According to PBEsol+D3, cadmium-site antimony in CdS3Zn2 (P3m1, No. 156) (on 1 of 4 sublattice sites) (remark: doubtful: the moment doesn't fit the electron count, so bands are partly filled on this k-mesh) has a net spin magnetisation per cell of 0.888 μB and a maximum site-projected spin moment of 0.180 μB.